First-principles data

AlLaZn (Imm2), +1% equibiaxial strain in (001) by r2SCAN+SOC → mean atomic volume 23.3 Å3/atom
Co2IrZn (P4/mmm) by DFT (PBEsol) → electronic DOS in a window of about ±0.2 eV centered on the Fermi energy 1.572 states/eV per atom, average Fermi velocity 2.108 10⁵ m/s, spin polarisation near the Fermi level -65.26 %, isotropic shear modulus μ (Hill approximation) 70.80 GPa, VRH Young's modulus 191.7 GPa, elastic tensor component C11 285.7 GPa